Calculated properties

crystal	case	theory	remark	bulk stress σ_xx at the same strain (x along the 6.89 Å in-plane cell edge, tension positive) [GPa]	in-plane stress perpendicular to the 6.89 Å cell edge in the bulk crystal at the same strain (tensile positive) [GPa]	absolute in-plane shear stress of the equally strained bulk along the 6.89 Å lattice vector [GPa]	surface stress component parallel to the 6.89 Å lattice vector (positive = tensile) [N/m]	transverse surface stress (90° to the 6.89 Å cell axis, tensile > 0) [N/m]	magnitude of the surface stress f_xy (x along the 6.89 Å cell edge) [N/m]
freestanding HfO₂ membrane with (111) faces and 5 cation layers, derived from the polar oIII polymorph (Pca2_1)	polar direction c, strained -3% along both in-plane directions, compensating ions added per 42 Å² cell: 1 OH⁻ on the positive side, 1 H⁺ on the negative side	r2SCAN+rVV10	not checked against measurements	-13.88	-15.97	1.22	6.23	3.19	0.00